{"compound": "ZB GaAs", "system": "defect pair of a Ga monovacancy and Si replacing As, charge -1, spin 1/2, about Cs symmetry, nucleus: As with 3 Ga at 2.42 to 2.46 Å, 3.74 Å from the atom with the most spin, mean of 2 alike", "method": "DD-PBE0 on HSE06 geometries", "remark": "this charge is never the stable one", "quadrupole coupling eQVzz/h of ⁷⁵As [MHz]": -42.8, "net spin on the atom (in its Voronoi cell) [electrons]": 0.037}